Simulation summary

r2SCAN+rVV10 gives the short-circuited Rh/o-Hf0.5Zr0.5O2/Rh heterostructure (polar Pca2_1 phase, all layers (111)-oriented) (6 cation planes thick, ordered alloy, fcc Rh strained to fit the film, abrupt single-domain model, polarization counted from cubic fluorite, with 1/2 F added for each outermost cation at its top interface) (remark: not checked against measurements; rough, as the potential in the film isn't linear) a difference between the polarities in the two interfaces' mean electron barrier (polarized up minus down) of 0.23 eV.
LDA on r2SCAN+rVV10 geometries predicts that a shorted capacitor of wurtzite Al0.67Sc0.33N (0001) on Pt(111) and under Hf-ended HfN(111) (8 cation planes thick, ordered alloy with zigzag chains of the rarer cation, fcc Pt and rock-salt HfN strained to fit the film, abrupt single-domain model) (remark: not checked against measurements; a band edge may be pinned at the Fermi level) has a difference between the polarities in the two interfaces' mean electron barrier (polarized up minus down) of -0.53 eV.
TASK on r2SCAN+rVV10 geometries gives a shorted capacitor of polar (Pca21) Hf0.5Zr0.5O2 (111) between Ru(0001) electrodes (6 cation planes thick, ordered alloy, hcp Ru strained to fit the film, abrupt single-domain model, polarization counted from cubic fluorite, with Mo in place of the metal of the electrode's first plane at its top interface) (remark: not checked against measurements) a difference between the polarities in the two interfaces' mean electron barrier (polarized up minus down) of -0.09 eV.
LDA on r2SCAN+rVV10 geometries predicts that a zero-bias junction of w-AlN(0001) with Ti-terminated TiN(111) on both sides (8 cation planes thick, rock-salt TiN strained to fit the film, abrupt single-domain model, with 1/3 N added for each outermost cation at its top interface) (remark: not checked against measurements) has a difference between the polarities in the two interfaces' mean electron barrier (polarized up minus down) of -0.11 eV and an energy difference between the polarities (polarized up minus down) of -1.71 J/m².